| compound | space group | method | remark | E_mix (ref. MnVO4 and InVO4, both Cmcm) [meV atom⁻¹] |
|---|---|---|---|---|
| MnInV2O8 | C2/m | MACE-MPA-0 (machine-learned potential) | doubtful: the cell and its end members may not have kept one structure | -1.187 |